| compound | system | method | remark | defect–wall interaction energy, with attraction counted as positive [eV] | absolute energy difference between the two domains [eV] |
|---|---|---|---|---|---|
| Mn_Ti–V_O defect dipole at a (100) 180° ferroelectric domain wall in tetragonal BaTiO3 | in-plane a, b clamped to SrTiO3, q = 0, defect at fractional (0.5, 0.5, 0.5) and (0.5, 0.5, 0) of the paraelectric parent cell, one defect per 65 Å² of domain wall | LDA on r2SCAN+rVV10 geometries | not checked against measurements; one structure has almost no gap; the spin state differs between the structures; the defect partly reverses its neighbours | 0.040 | 0.018 |